Calculated properties

transition-state theory on rev-vdW-DF2//r2SCAN+rVV10 gives the reaction [C4H9O3P]H* + MoCl5 → [C4H9O3P]MoCl4* + HCl at a full inhibitor layer of butylphosphonic acid (bound by BuPO3H2 → PC4H10O3* + H*; 3.8 per nm²) on pristine C54-TiSi2(001) (surface cell area 1.57 nm², p = 10 Pa) (remark: not checked against measurements; each molecule is taken to wait as the bound ion; from a constrained structure, not a true saddle; the adsorbed precursor is ionized, so this holds only at about one per cell; the constraint may raise the top; the products lie above the transition state; the separated products may be too high; the slab has a lower form; with estimated vibrations) a log10 of the site-normalised net rate (s⁻¹) at 250 °C, parallel reactions not considered of -2.9, a log10 of the site-normalised net rate (s⁻¹) at 400 °C, parallel reactions not considered of -1.2 and a log10 of the site-normalised net rate (s⁻¹) at 550 °C, parallel reactions not considered of -1.4.

r2SCAN+rVV10 predicts that the reaction [C5H4N]* + Ru(EtCp)2 → EtCp* + [C5H4N]Ru(EtCp)* (Ru(EtCp)2 = bis(ethylcyclopentadienyl)ruthenium) at a full inhibitor layer of pyridine (bound by pyridine → C5H4N* + ½ H2; 4.5 per nm²), less one molecule per cell, on bare TiN(100) (1.78 nm² cell) (remark: not checked against measurements; a structure isn't fully relaxed; from a constrained structure, not a true saddle; its electronic state is in doubt) has a ΔE‡ (from the adsorbed state) of 6.09 eV.

HSE06 gives the V(Ga)-Si(Ga) associate in gallium(III) arsenide (GaAs) (minimum-energy geometry along the jump path) (remark: the same calculation in r2SCAN missed its lab check) a relaxation volume in charge state -2 with the Fermi level at the valence band maximum of -19.3 Å^3 and a defect relaxation volume in charge state -2 at E_F = E_CBM of -56.8 Å^3.

scalar-relativistic r2SCAN gives a pair of neutral Fe and Pb atoms in vacuum (putative electronic ground state) an E_HOMO at R = 0.35 Å of -2.93 eV, an E_HOMO at R = 0.4 Å of -2.67 eV, an E_HOMO at R = 0.45 Å of -3.73 eV, an E_HOMO at R = 0.5 Å of -4.71 eV, an E_HOMO at R = 0.6 Å of -4.63 eV and an E_HOMO at R = 0.7 Å of -4.37 eV.

transition-state theory on ωB97M-V//r2SCAN+rVV10 gives the reaction O-[C3H9Si]* + HfCl4 → O-HfCl3* + [C3H9Si]Cl at a full inhibitor layer of (dimethylamino)trimethylsilane (bound by SiMe3(NMe2) + H* → SiC3H9* + C2H7N; 3.4 per nm²) on amorphous InGaZnO4 with 6.9 OH/nm² (surface cell area 1.16 nm², p = 10 Pa) (remark: not checked against measurements; one patch of a glass that a learned potential made; the slab has a lower form; with estimated vibrations) a log10 of the site-normalised net rate (s⁻¹) at 150 °C, parallel reactions not considered of -18.1, a log10 of the site-normalised net rate (s⁻¹) at 250 °C, parallel reactions not considered of -15.0 and a log10 of the site-normalised net rate (s⁻¹) at 350 °C, parallel reactions not considered of -12.9.

r2SCAN+rVV10//rev-vdW-DF2 gives CH3CHC(O)CHCCHC on the (0001) surface of ruthenium (remark: the same calculation in rev-vdW-DF2 missed its lab check) a formation energy referenced to gas-phase CH4, H2O and H2 of 6.43 eV.

r2SCAN+rVV10 gives the reaction GaCl* + F* + SiCl4(g) → GaCl2* + SiFCl3(g) at a top Ga atom (originally bonded to 3 F and 2 O) on fluorinated beta-Ga2O3(010), 11.6 F/nm² (1.37 nm² surface cell) (remark: not checked against measurements; a state may be metastable; the surface is metastable, as it has a lower form) a reaction energy of the ligand's uptake of -0.54 eV.

rev-vdW-DF2 gives substitutional Sn at the Pt site 4.0 Å below the Si-terminated PtSi(011) surface (axis convention b < a < c) (remark: metastable, as a structure with a displaced host atom lies lower) a z(Sn) − z(top atoms of clean surface) of -3.64 Å, a Sn displacement from the ideal lattice site of 0.34 Å, a Sn–Si NN distance of 2.63 Å, a Sn–Pt NN distance of 2.78 Å, a net charge on tin (Bader partitioning) of 0.56 e and a maximum displacement of the host atoms of 0.39 Å.

r2SCAN+rVV10 gives the band of the O-H stretch of OH bonded to Hf (the 3rd highest in wavenumber of 3 such; one mode per cell) at the reacting site before the step Hf-O-H* + ZrCl4 → Hf-O-ZrCl3* + HCl (earlier: HfCl4 binds at O-H and loses Cl as HCl, then H2O replaces the grafted group's Cl with OH, releasing HCl (three times)) on (101)-oriented alpha-cristobalite SiO2 with 4.9 Q3 Si-OH surface sites per nm² (cell area 1.6 nm²) (remark: such values missed their lab check in r2SCAN+rVV10) a harmonic vibrational wavenumber ν̃ of 3807 cm^-1, a fundamental frequency in the Morse oscillator model of 3623 cm^-1 and a harmonic frequency ω of the deuterated analog (D for H) of 2771 cm^-1.

HISS gives an O vacancy with added N near the interface of amorphous HfO2 on amorphous InGa3Zn2O8 (5.8 Å into the amorphous HfO2 from interface 1) (remark: one site in one model; a lower structure may be missing; includes a wider rearrangement of the stack; not checked against measurements) an E_reaction (passivation, N2 reservoir) at E_F = E_midgap of amorphous InGa3Zn2O8, negative for exothermic of 0.90 eV and a reaction energy for passivating the defect with NH3 and liberating 3/2 H2, Fermi level at the middle of the amorphous InGa3Zn2O8 band gap (exothermic negative) of 2.12 eV.

r2SCAN on r2SCAN+rVV10 geometries predicts that a C atom (in C10H10Co2O4; bonded to O and Co, and to Ir of the surface) of reacted dicobalt hexacarbonyl tert-butylacetylene (split into C10H10Co2O4 (on Ir), CO (on Ir and O) and CO2 (with O from the slab, with no bond to the surface)) on Ir(111), with a quarter layer of O in fcc hollows (2×2) (coverage 0.98 per nm²) (remark: other products may be lower) has a ground-state QTAIM charge of C of 0.83 e, a Bader charge on C in the core-hole state, including the charge of the hole of 0.12 e and an adsorbate's uptake of Bader electrons in response to core ionisation (overstates the charge transfer) of 1.07.

r2SCAN gives germanium (Ge) (Fd-3m) (under uniaxial tension along [211], all other stress components relaxed) a Young's modulus E in the linear elastic regime of 135 GPa.

r2SCAN+rVV10//rev-vdW-DF2 gives CH3C(CH)C(CH2)CH2(a) → CH3C(C)C(CH2)CH2(a) + H(a) on the Al-terminated (100) face of RuAl (remark: the same calculation in rev-vdW-DF2 missed its lab check) a transition-state energy relative to the adsorbed reactant of 1.60 eV.

r2SCAN+rVV10 predicts that a vdW bilayer of GaS with zero twist angle and AbbA BccB stacking (sites labeled bottom to top, uppercase for anions and lowercase for cations) has an interlayer distance between facing atomic planes of 3.184 Å, a rigid-layer shear mode frequency of 16.2 cm^-1 and an interlayer breathing mode frequency in the rigid-layer approximation of 30.1 cm^-1.

LAK with a full core hole on r2SCAN geometries gives an O atom (neighbours Zn at 1.88 Å (which has 3 O), Zn at 1.94 Å (4 O), In at 2.03 Å (6 O); 3.02 Å from the defect) at an O vacancy (charge 0; the missing O was bonded to 1 In and 3 Zn; nearest metals Zn at 1.5 Å, Zn at 1.6 Å, In at 2.0 Å, Zn at 3.1 Å and Ga at 3.6 Å) in amorphous In-Ga-Zn oxide (In:Ga:Zn = 2:1:2) (remark: such values missed their lab check; a learned potential made the glass) a ΔE_onset (O K-edge XAS, relative to the same atom without the defect) of -0.26 eV and an E_centroid(with defect) − E_centroid(without defect) for the same atom's O K-edge absorption of 0.09 eV.

r2SCAN+rVV10 gives the band of the N-N stretch of NH2 bonded to N (mixed with the skeletal bend at Mo bonded to four F and two N; one mode per cell) at the reacting site after the step N-MoF5* + N2H4 → N-MoF4(NHNH2)* + HF (earlier: MoF6 binds at N-H and loses F as HF; one surface proton had also moved) on (0001)-oriented β-Si3N4 with 6.0 NH2 and 6.0 NH surface species per nm² (cell area 1.5 nm²) (remark: such values missed their lab check in r2SCAN+rVV10; the product may have lower forms) a harmonic vibrational wavenumber ν̃ of 1207 cm^-1.